Simulation summary

[DFT-r2SCAN] CoSi2 [#225], fluorite structure, equibiaxial tensile strain in the (100) plane, relaxed along the plane normal: d(Si–Si) of the most stretched bond at a biaxial strain of 0% = 2.656 Å, d(Si–Si) of the most stretched bond at a biaxial strain of 0.8% = 2.678 Å, d(Si–Si) of the most stretched bond at a biaxial strain of 2% = 2.709 Å, d(Si–Si) of the most stretched bond at a biaxial strain of 4% = 2.763 Å, d(Si–Si) of the most stretched bond at a biaxial strain of 6% = 2.816 Å, d(Si–Si) of the most stretched bond at a biaxial strain of 8% = 2.869 Å
[DFT-r2SCAN] Si [Fd-3m], under a constant hydrostatic pressure of 4 GPa, in shear on (111) along [11-2], other stresses relaxed, stress and strain counted from the hydrostatic state: bond length d of the most stretched Si–Si pair at a shear strain of 0% = 2.326 Å, bond length d of the most stretched Si–Si pair at a shear strain of 1.4% = 2.329 Å, bond length d of the most stretched Si–Si pair at a shear strain of 3.5% = 2.334 Å, bond length d of the most stretched Si–Si pair at a shear strain of 7% = 2.341 Å, bond length d of the most stretched Si–Si pair at a shear strain of 10.5% = 2.348 Å, bond length d of the most stretched Si–Si pair at a shear strain of 14% = 2.352 Å
[DFT-r2SCAN] WSi2 [#139], C11b structure, uniaxial compression along [001], all other stress components relaxed (remark: past the first instability in r2SCAN): Si–Si distance for the most elongated neighbor pair under 18% compressive strain = 2.656 Å, Si–Si distance for the most elongated neighbor pair under 20% compressive strain = 2.665 Å, Si–Si distance for the most elongated neighbor pair under 22% compressive strain = 2.670 Å, Si–Si distance for the most elongated neighbor pair under 24% compressive strain = 2.671 Å, Si–Si distance for the most elongated neighbor pair under 26% compressive strain = 2.685 Å, Si–Si distance for the most elongated neighbor pair under 28% compressive strain = 2.697 Å
[DFT-r2SCAN] MoSi2 [I4/mmm], C11b structure, under a constant hydrostatic pressure of 4 GPa, in tension along [100], other stresses relaxed, stress and strain counted from the hydrostatic state: bond length d of the most stretched Si–Si pair at a tensile strain of 12.5% = 2.709 Å
[DFT-r2SCAN] TiSi2 [#70], C54-type structure, setting with b < a < c, sheared along [110] on the (001) plane, remaining stresses relaxed to zero: bond length d of the most stretched Si–Si pair at a shear strain of 17.5% = 2.738 Å, bond length d of the most stretched Si–Si pair at a shear strain of 21% = 2.835 Å, bond length d of the most stretched Si–Si pair at a shear strain of 23.6% = 2.915 Å, bond length d of the most stretched Si–Si pair at a shear strain of 24.5% = 2.946 Å, bond length d of the most stretched Si–Si pair at a shear strain of 25.4% = 2.974 Å, bond length d of the most stretched Si–Si pair at a shear strain of 26.2% = 3.004 Å